According to r2SCAN+rVV10, AgCl$_6$Hg$_2$Tl (C2/c, No. 15) has an enthalpy of formation of -0.87 eV atom⁻¹.
At the DFT-r2SCAN level, AlIn$_{2}$Pd$_{2}$ (#164) shows an enthalpy of formation of -0.63 eV atom⁻¹.
According to DFT-r2SCAN, K$_{2}$TlHF$_{6}$ (#2) has an enthalpy of formation of -2.37 eV atom⁻¹.
According to DFT-r2SCAN, CrB-type LaGa (Cmcm) has an enthalpy of formation of -0.69 eV atom⁻¹.
According to r2SCAN+rVV10, ordered CsCd$_{0.5}$Zn$_{0.5}$P (#72) has an enthalpy of formation of -0.50 eV atom⁻¹.
At the DFT-r2SCAN level, Al$_{2}$Au$_{4}$MgSc (#166) shows an enthalpy of formation of -0.60 eV atom⁻¹.
According to r2SCAN+rVV10, C11H12N4 (C2/c) has an enthalpy of formation of 0.01 eV atom⁻¹.
According to DFT-r2SCAN, BaSr2CaRh (P4/mmm) has an enthalpy of formation of -0.15 eV atom⁻¹.